Calculated properties

ferroelectric Pca21-phase ZrO2 with uncompensated V_O (3.12% of O sites), sharing the in-plane lattice of the polar phase's (001) film at 0% biaxial strain, in the orientation where its own energy is lowest, Zr32O62 computational cell
functional: r2SCAN+rVV10
volume per cation site: 33.76 Å³
mean in-plane stress (positive if tensile): 0.0 GPa

Ca-Ge codoped zincblende GaN with 25% and 25% of the cations replaced, respectively, relaxed lattice parameters and positions (zero stress), one Ga24Ca12Ge12N48 SQS, no configurational averaging
functional: r2SCAN+rVV10
volume per cation site: 25.27 Å³

wurtzite AlN with Zn on 16.7% of the cation sites and Si on 16.7% of the cation sites, (0001) film at -3% biaxial strain, one quasi-random Al32Zn8Si8N48 cell, lowest unconstrained path found for polarization reversal in 48 formula units
functional: r2SCAN+rVV10
volume per cation site (at the transition state): 20.35 Å³
c/a ratio (at the transition state): 1.732
calculated band gap (at the transition state): 2.91 eV

polar orthorhombic (Pca21) Hf0.5Zr0.5O2, (011) film at 0% biaxial strain, one quasi-random Hf16Zr16O64 cell, uniform polarization reversal through the tetragonal structure
functional: r2SCAN+rVV10
volume per cation site (at the transition state): 33.66 Å³
calculated band gap (at the transition state): 4.91 eV

wurtzite AlN with 8.33% Mg and 8.33% Ti on the cation sublattice, film orientation (0001), +2% biaxial strain, single quasi-random Al40Mg4Ti4N48 supercell, lowest unconstrained path located for switching 48 formula units
functional: r2SCAN+rVV10
volume per cation site (at the transition state): 22.02 Å³
c/a ratio (at the transition state): 1.537
calculated band gap (at the transition state): 1.94 eV

Zn-W codoped zincblende AlN with 12.5% and 4.17% of the cations replaced, respectively, relaxed lattice parameters and positions (zero stress), one Al40Zn6W2N48 SQS, no configurational averaging
functional: r2SCAN+rVV10
volume per cation site: 21.47 Å³

polar orthorhombic (Pca21) ZrO2 with La on 6.25% of the cation sites and compensating vacancies on 1.56% of the O sites, (111) film at +1% biaxial strain, one quasi-random Zr30La2O63 cell, uniform polarization reversal through the tetragonal structure
functional: r2SCAN+rVV10
remark: the tetragonal structure is distorted
volume per cation site (at the transition state): 34.90 Å³
calculated band gap (at the transition state): 3.83 eV

polar orthorhombic (Pca21) ZrO2, (011) film at +1% biaxial strain, uniform polarization reversal with oxygen crossing the cation planes, through Pbcm
functional: r2SCAN+rVV10
volume per cation site (at the transition state): 33.39 Å³
calculated band gap (at the transition state): 4.49 eV

polar orthorhombic (Pca21) ZrO2 with Ti on 12.5% of the cation sites, (111) film at -2% biaxial strain, one quasi-random Zr28Ti4O64 cell, uniform polarization reversal with oxygen crossing the cation planes, through Pbcm
functional: r2SCAN+rVV10
volume per cation site (at the transition state): 32.01 Å³
calculated band gap (at the transition state): 3.48 eV

t-phase ZrO2 (P42/nmc) with 12.5% Al (cation-site basis) and 3.12% compensating O vacancies (O-site basis), epitaxial constraint: polar phase (111), biaxial strain +2%, orientation of lowest energy for this phase, 1 SQS, Zr28Al4O62
functional: r2SCAN+rVV10
remark: the tetragonal cell is distorted, and is tetragonal only on average
volume per cation site: 33.93 Å³
mean in-plane stress (positive if tensile): 5.4 GPa

t-phase HfO2 (P42/nmc) with 6.25% K (cation-site basis) and 4.69% compensating O vacancies (O-site basis), relaxed lattice parameters and positions (zero stress), one Hf30K2O61 SQS, no configurational averaging
functional: r2SCAN+rVV10
remark: the tetragonal cell is distorted, and is tetragonal only on average
volume per cation site: 33.39 Å³

wurtzite-structure ZnO with 25% of its cation sites occupied by Co, relaxed lattice parameters and positions (zero stress), one Zn36Co12O48 SQS, no configurational averaging
functional: r2SCAN+rVV10
remark: an electronic state is unsure
volume per cation site: 23.41 Å³
c/a ratio: 1.610
mean internal parameter u: 0.3800
net spin moment of the cell (from a start with parallel spins): 36 μB

wurtzite ZnO with Zr on 2.08% of the cation sites and compensating vacancies on 2.08% of the cation sites, stress-free, one quasi-random Zn46ZrO48 cell, lowest unconstrained path found for polarization reversal in 48 formula units
functional: r2SCAN+rVV10
volume per cation site (at the transition state): 23.97 Å³
c/a ratio (at the transition state): 1.586
calculated band gap (at the transition state): 1.13 eV

wurtzite-structure Al0.67Sc0.33N with 16.7% of its cation sites occupied by Y, film orientation (0001), -3% biaxial strain, single quasi-random Al24Sc16Y8N48 supercell, lowest unconstrained path located for switching 48 formula units
functional: r2SCAN+rVV10
volume per cation site (at the transition state): 24.95 Å³
c/a ratio (at the transition state): 1.600
calculated band gap (at the transition state): 3.08 eV

polar orthorhombic (Pca21) Hf0.5Zr0.5O2 with Be on 3.12% of the cation sites and compensating vacancies on 1.56% of the O sites, (111) film at -2% biaxial strain, one quasi-random Zr16Hf15BeO63 cell, uniform polarization reversal with oxygen crossing the cation planes, through Pbcm
functional: r2SCAN+rVV10
volume per cation site (at the transition state): 32.31 Å³
calculated band gap (at the transition state): 4.04 eV

layered hexagonal (held flat) AlN with Mg on 12.5% of the cation sites and Zr on 12.5% of the cation sites, with the dopants confined to every second basal plane, σ = 0, Al36Mg6Zr6N48 supercell
functional: r2SCAN+rVV10
volume per cation site: 21.23 Å³
c/a ratio: 1.261

Y-substituted polar orthorhombic HfO2 with Y on 12.5% of cation sites and 3.12% of the O sites vacant to compensate it, epitaxial constraint: polar phase (111), biaxial strain -2%, orientation of lowest energy for this phase, 1 SQS, Hf28Y4O62
functional: r2SCAN+rVV10
volume per cation site: 33.25 Å³
mean in-plane stress (positive if tensile): -6.2 GPa

Er-substituted polar orthorhombic HfO2 with Er on 6.25% of cation sites and 1.56% of the O sites vacant to compensate it, epitaxial constraint: polar phase (001), biaxial strain 0%, orientation of lowest energy for this phase, 1 SQS, Hf30Er2O63
functional: r2SCAN+rVV10
volume per cation site: 33.45 Å³
mean in-plane stress (positive if tensile): 0.0 GPa

polar orthorhombic (Pca21) HfO2 with Ca on 6.25% of the cation sites and compensating vacancies on 3.12% of the O sites, clamped to the polar phase's (001) plane at 0% biaxial strain, in its own lowest orientation, one quasi-random Hf30Ca2O62 cell
functional: r2SCAN+rVV10
volume per cation site: 33.46 Å³
mean in-plane stress (positive if tensile): 0.1 GPa

Ca-substituted polar orthorhombic Hf0.5Zr0.5O2 with Ca on 6.25% of cation sites and 3.12% of the O sites vacant to compensate it, (111) film, -2% biaxial strain, Hf15Zr15Ca2O62 SQS cell, homogeneous polarization switching with polar and spacer layers interchanged
functional: r2SCAN+rVV10
volume per cation site (at the transition state): 33.31 Å³
calculated band gap (at the transition state): 4.05 eV

wurtzite-structure ZnS with 16.7% of its cation sites occupied by Mg, zero stress, one Zn40Mg8S48 SQS supercell, best unconstrained minimum-energy path found for switching 48 f.u.
functional: r2SCAN+rVV10
volume per cation site (at the transition state): 40.63 Å³
c/a ratio (at the transition state): 1.636
calculated band gap (at the transition state): 2.86 eV

Er-substituted polar orthorhombic ZrO2 with Er on 6.25% of cation sites and 1.56% of the O sites vacant to compensate it, (001) film, +2% biaxial strain, Zr30Er2O63 SQS cell, homogeneous polarization switching with polar and spacer layers interchanged
functional: r2SCAN+rVV10
remark: 4f levels left out
volume per cation site (at the transition state): 35.38 Å³
calculated band gap (at the transition state): 3.84 eV

polar orthorhombic Hf0.5Zr0.5O2 (No. 29) with 3.12% of the anions replaced by C and 3.12% of the O sites vacant to balance charge, relaxed lattice parameters and positions (zero stress), one Hf16Zr16C2O60 SQS, no configurational averaging
functional: r2SCAN+rVV10
volume per cation site: 33.65 Å³
mean polar displacement of the anions from their fluorite sites: 0.242 Å

wurtzite AlN with 16.7% Ca and 16.7% Si on the cation sublattice, film orientation (0001), -3% biaxial strain, single quasi-random Al32Ca8Si8N48 supercell, lowest unconstrained path located for switching 48 formula units
functional: r2SCAN+rVV10
volume per cation site (at the transition state): 21.69 Å³
c/a ratio (at the transition state): 1.706
calculated band gap (at the transition state): 2.99 eV